DFT results

delafossite copper aluminum oxide [R-3m] by PBEsol → C44 38.43 GPa, Poisson's ratio ν_H in the Hill approximation 0.303, longitudinal acoustic velocity (polycrystalline average) 7.555 km/s, speed of sound (shear waves, polycrystal) 4.014 km/s, θ_D from elastic constants 621.4 K
InGaNSb [R3m] by MACE-MPA-0 (machine-learned potential) → C44 23.09 GPa, Poisson's ratio ν_H in the Hill approximation 0.334, longitudinal acoustic velocity (polycrystalline average) 3.714 km/s, speed of sound (shear waves, polycrystal) 1.854 km/s, θ_D from elastic constants 220.3 K
Hf2CuAl [P4/mmm], on the lattice of Ti2CuAl by PET-OMat-S (machine-learned potential) → C44 118.7 GPa, Poisson's ratio ν_H in the Hill approximation 0.343, longitudinal acoustic velocity (polycrystalline average) 5.009 km/s, speed of sound (shear waves, polycrystal) 2.449 km/s, θ_D from elastic constants 330.2 K
TiAg2In [Fm-3m] by LDA → C44 83.29 GPa, Poisson's ratio ν_H in the Hill approximation 0.402